DFT results

h-boron nitride, vacancy–H complex (V_N–H_i), at the measured lattice, charge -1, spin 1/2, about Cs symmetry, nucleus: B with 1 H at 1.17 Å and 2 N at 1.43 Å, 2.64 Å from the atom with the most spin by DD-PBE0 on HSE06 geometries => isotropic ¹¹B hyperfine coupling constant 25.5 MHz, ¹¹B anisotropic hyperfine constant b (A∥ = a + 2b) 2.59 MHz, CQ(¹¹B) 4.81 MHz, net spin within the atom's Voronoi cell 0.026 electrons